DFT results

## rhombohedral PtRhTe3 (R-3m)
r2SCAN+rVV10 results
principal component of the electric field gradient at the platinum site: 3.71 ×10²¹ V/m²
(Vxx − Vyy)/Vzz at the Pt site: 0.00

## triclinic La3IrAg (P-1)
r2SCAN results
principal component of the electric field gradient at the iridium site: -23.6 ×10²¹ V/m²
(Vxx − Vyy)/Vzz at the Ir site: 0.66
absolute value of eQV_zz/h at the iridium nucleus: 465 MHz
highest-frequency Ir NQR line: 249 MHz

## La4MgPt (F-43m)
r2SCAN results
principal component of the electric field gradient at the platinum site: 34.1 ×10²¹ V/m²
(Vxx − Vyy)/Vzz at the Pt site: 0.00

## orthorhombic Ba8IrPdPt2 (Cmmm)
r2SCAN results
principal component of the electric field gradient at the iridium site: -4.18 ×10²¹ V/m²
(Vxx − Vyy)/Vzz at the Ir site: 0.74
absolute value of eQV_zz/h at the iridium nucleus: 82.4 MHz
highest-frequency Ir NQR line: 44.9 MHz

## monoclinic AuNb2Te4 (C2/m)
r2SCAN+rVV10 results
principal component of the electric field gradient at the gold site: -11.5 ×10²¹ V/m²
(Vxx − Vyy)/Vzz at the Au site: 0.55
absolute value of eQV_zz/h at the gold nucleus: 153 MHz
highest-frequency Au NQR line: 80.0 MHz

## InTiIrO6 (P42nm)
r2SCAN results
principal component of the electric field gradient at the iridium site: 22.4 ×10²¹ V/m²
(Vxx − Vyy)/Vzz at the Ir site: 0.05
absolute value of eQV_zz/h at the iridium nucleus: 442 MHz
highest-frequency Ir NQR line: 221 MHz

## orthorhombic YAuSe2 (Pmn2_1)
r2SCAN+rVV10 results
principal component of the electric field gradient at the gold site: -42.3 ×10²¹ V/m²
(Vxx − Vyy)/Vzz at the Au site: 0.07
absolute value of eQV_zz/h at the gold nucleus: 559 MHz
highest-frequency Au NQR line: 280 MHz

## monoclinic Mn2Ni3Pt2 (C2/m)
r2SCAN results
principal component of the electric field gradient at the platinum site: 3.49 ×10²¹ V/m²
(Vxx − Vyy)/Vzz at the Pt site: 0.47

## tetragonal CaHfTiPt2 (I-4m2)
r2SCAN results
principal component of the electric field gradient at the hafnium site: 22.3 ×10²¹ V/m²

## monoclinic Y4PtInGe4 (C2/m)
r2SCAN results
principal component of the electric field gradient at the platinum site: 13.4 ×10²¹ V/m²
(Vxx − Vyy)/Vzz at the Pt site: 0.48

## tetragonal CaY3Pt4 (I4/mmm)
r2SCAN results
principal component of the electric field gradient at the platinum site: 1.66 ×10²¹ V/m²
(Vxx − Vyy)/Vzz at the Pt site: 0.08

## tetragonal Ir2ZnGe (P4/mmm)
r2SCAN results
principal component of the electric field gradient at the iridium site: -11.8 ×10²¹ V/m²
(Vxx − Vyy)/Vzz at the Ir site: 0.13
absolute value of eQV_zz/h at the iridium nucleus: 233 MHz
highest-frequency Ir NQR line: 117 MHz

## orthorhombic CoRh2Ir (Pmmm)
r2SCAN results
principal component of the electric field gradient at the iridium site: 2.31 ×10²¹ V/m²
(Vxx − Vyy)/Vzz at the Ir site: 0.08
absolute value of eQV_zz/h at the iridium nucleus: 45.6 MHz
highest-frequency Ir NQR line: 22.8 MHz

## orthorhombic IrCu4Zn3 (Immm)
r2SCAN results
principal component of the electric field gradient at the iridium site: 9.29 ×10²¹ V/m²
(Vxx − Vyy)/Vzz at the Ir site: 0.46
absolute value of eQV_zz/h at the iridium nucleus: 183 MHz
highest-frequency Ir NQR line: 94.9 MHz

## monoclinic CrPt8Ga2 (C2/m)
r2SCAN results
principal component of the electric field gradient at the chromium site: 0.25 ×10²¹ V/m²
absolute value of eQV_zz/h at the chromium nucleus: 0.908 MHz
highest-frequency Cr NQR line: 0.472 MHz

## hexagonal Ba2NiAuAs2 (P-6m2)
r2SCAN+rVV10 results
principal component of the electric field gradient at the gold site: 45.4 ×10²¹ V/m²
(Vxx − Vyy)/Vzz at the Au site: 0.00

## tetragonal UIrGa5 (P4/mmm)
r2SCAN results
principal component of the electric field gradient at the iridium site: -4.54 ×10²¹ V/m²
(Vxx − Vyy)/Vzz at the Ir site: 0.00
absolute value of eQV_zz/h at the iridium nucleus: 89.6 MHz
highest-frequency Ir NQR line: 44.8 MHz

## orthorhombic Y3Au2Si3 (Cmcm)
r2SCAN results
principal component of the electric field gradient at the gold site: 14.9 ×10²¹ V/m²
(Vxx − Vyy)/Vzz at the Au site: 0.35
absolute value of eQV_zz/h at the gold nucleus: 198 MHz
highest-frequency Au NQR line: 101 MHz

## monoclinic IrBr3Cl (Cc)
r2SCAN+rVV10 results
principal component of the electric field gradient at the iridium site: -13.9 ×10²¹ V/m²
(Vxx − Vyy)/Vzz at the Ir site: 0.26
absolute value of eQV_zz/h at the iridium nucleus: 275 MHz
highest-frequency Ir NQR line: 139 MHz

## hexagonal HgS (P6_3/m)
r2SCAN+rVV10 results
principal component of the electric field gradient at the mercury site: 47.6 ×10²¹ V/m²
(Vxx − Vyy)/Vzz at the Hg site: 0.33
absolute value of eQV_zz/h at the mercury nucleus: 445 MHz
highest-frequency Hg NQR line: 227 MHz

## Y3Mg3IrPt2 (P-62m)
r2SCAN results
principal component of the electric field gradient at the iridium site: 5.77 ×10²¹ V/m²
(Vxx − Vyy)/Vzz at the Ir site: 0.00
absolute value of eQV_zz/h at the iridium nucleus: 114 MHz
highest-frequency Ir NQR line: 56.9 MHz
principal component of the electric field gradient at the platinum site: 13.7 ×10²¹ V/m²
(Vxx − Vyy)/Vzz at the Pt site: 0.00

## tetragonal LaIr4In6 (I-42m)
r2SCAN results
principal component of the electric field gradient at the iridium site: 20.1 ×10²¹ V/m²
(Vxx − Vyy)/Vzz at the Ir site: 0.18

## monoclinic Mg2PtGa6 (C2/m)
r2SCAN results
principal component of the electric field gradient at the platinum site: -8.35 ×10²¹ V/m²
(Vxx − Vyy)/Vzz at the Pt site: 0.04

## FeIr2Al8 (Immm)
r2SCAN results
principal component of the electric field gradient at the iridium site: -11.8 ×10²¹ V/m²
(Vxx − Vyy)/Vzz at the Ir site: 0.41
absolute value of eQV_zz/h at the iridium nucleus: 232 MHz
highest-frequency Ir NQR line: 119 MHz